Calculated properties

Calculations on AlS6Sb2Sc in R3m with r²SCAN+D3(BJ) (remark: without LO-TO splitting) yield a highest optical phonon frequency at Γ of 383 cm⁻¹.
Calculations on MgZn3Te4 in P3m1 with PET-OMat-S (machine-learned potential) (remark: without LO-TO splitting) yield a highest optical phonon frequency at Γ of 270 cm⁻¹.
With PBEsol, we obtain for Sr2Au in Pnnm (+2.4% biaxial strain in the (010) plane, other dimensions held) (remark: without LO-TO splitting) a highest optical phonon frequency at Γ of 123 cm⁻¹.
With HSE06, we obtain for Ag2Ga2SSe3 in C2 (remark: without LO-TO splitting) a highest optical phonon frequency at Γ of 340 cm⁻¹.
Calculations on Cr2Mn3Al in P4/mmm with r2SCAN (remark: without LO-TO splitting) yield a highest optical phonon frequency at Γ of 391 cm⁻¹.
Calculations on Mo2N in P-31m with PBEsol (remark: without LO-TO splitting) yield a highest optical phonon frequency at Γ of 626 cm⁻¹.
Calculations on RhSc2Zn in P4/mmm with PBEsol (remark: without LO-TO splitting) yield a highest optical phonon frequency at Γ of 265 cm⁻¹.
With PET-OMat-S (machine-learned potential), we obtain for ordered SrAs0.25P2.75 in P1 (remark: without LO-TO splitting) a highest optical phonon frequency at Γ of 446 cm⁻¹.
With HISS, we obtain for Li3Te4V in P-43m (remark: without LO-TO splitting) a highest optical phonon frequency at Γ of 375 cm⁻¹.
With r²SCAN+D3(BJ), we obtain for ZrPtSSe3 in P3m1 (+1.5% biaxial strain in the (0001) plane) (remark: without LO-TO splitting) a highest optical phonon frequency at Γ of 309 cm⁻¹.
Calculations on LiNbO2 in P63/mmc (under uniaxial strain of +1% in the [11-20] direction) with PBEsol (remark: without LO-TO splitting) yield a highest optical phonon frequency at Γ of 700 cm⁻¹.
Calculations on AuCoP in P4/nmm with PBEsol (remark: without LO-TO splitting) yield a highest optical phonon frequency at Γ of 378 cm⁻¹.
With PBEsol, we obtain for As2NiSrTi in I-4m2 (remark: without LO-TO splitting) a highest optical phonon frequency at Γ of 321 cm⁻¹.
Calculations on Cs2PdH4 in P42/mnm (+2.4% uniaxial strain along [001]) with PBEsol (remark: without LO-TO splitting) yield a highest optical phonon frequency at Γ of 1866 cm⁻¹.
Calculations on spinel S2Ti (-2.25% biaxial strain parallel to (110), zero out-of-plane strain) with PBEsol (remark: without LO-TO splitting) yield a highest optical phonon frequency at Γ of 395 cm⁻¹.
Calculations on Al2BaSe2Te2 in Cccm with PBEsol (remark: without LO-TO splitting) yield a highest optical phonon frequency at Γ of 393 cm⁻¹.
With rVV10, we obtain for FeS in P4/nmm (remark: without LO-TO splitting) a highest optical phonon frequency at Γ of 390 cm⁻¹.
Calculations on CdSr4 in Pm-3m with PBEsol (remark: without LO-TO splitting) yield a highest optical phonon frequency at Γ of 149 cm⁻¹.
With PBEsol, we obtain for As2HfPdSr in I-4m2 (remark: without LO-TO splitting) a highest optical phonon frequency at Γ of 219 cm⁻¹.
With PBEsol, we obtain for Cs2KAgF6 in Fm-3m (remark: doubtful: the cells may be in different spin or electronic states, so their differences needn't come from the stated change; without LO-TO splitting) a highest optical phonon frequency at Γ of 443 cm⁻¹.
With HSE06, we obtain for K2MgPbTe4 in I-42m (remark: without LO-TO splitting) a highest optical phonon frequency at Γ of 242 cm⁻¹.
With PBEsol, we obtain for Pb4SSnTe4 in R3m (remark: without LO-TO splitting) a highest optical phonon frequency at Γ of 182 cm⁻¹.
With SevenNet-0 (machine-learned potential), we obtain for Al3RhTiW in Amm2 (remark: without LO-TO splitting) a highest optical phonon frequency at Γ of 302 cm⁻¹.
Calculations on CGe3Sn2 in P3m1 (+2.4% isotropic strain within the (10-10) plane) with MACE-MPA-0 (machine-learned potential) (remark: without LO-TO splitting) yield a highest optical phonon frequency at Γ of 449 cm⁻¹.
Calculations on B3Mo in R-3m with PET-OMAD-S (machine-learned potential) (remark: without LO-TO splitting) yield a highest optical phonon frequency at Γ of 965 cm⁻¹.
With r2SCAN, we obtain for GaInLi2Se4 in I-4 (remark: without LO-TO splitting) a highest optical phonon frequency at Γ of 351 cm⁻¹.
Calculations on AgCo2Ru in P3m1 with PBEsol (remark: without LO-TO splitting) yield a highest optical phonon frequency at Γ of 313 cm⁻¹.
Calculations on Al2CoNi in Pmc21 with PBEsol (remark: without LO-TO splitting) yield a highest optical phonon frequency at Γ of 430 cm⁻¹.
Calculations on IrNaSe2 in P-3m1 with LDA (remark: without LO-TO splitting) yield a highest optical phonon frequency at Γ of 231 cm⁻¹.
With PBEsol+D3, we obtain for CaS3 in Aea2 (remark: without LO-TO splitting) a highest optical phonon frequency at Γ of 478 cm⁻¹.
With rVV10, we obtain for Hf2SnS2Se4 in P3m1 (+2% uniaxial strain along [11-20]) (remark: without LO-TO splitting) a highest optical phonon frequency at Γ of 302 cm⁻¹.
With HSE06, we obtain for CNNb2Ta2 in P-3m1 (remark: without LO-TO splitting) a highest optical phonon frequency at Γ of 672 cm⁻¹.